First-principles data

[r2SCAN] cobalt copper germanide (Co2CuGe2) in Pmma: magnetic moment = 0.18 μB/atom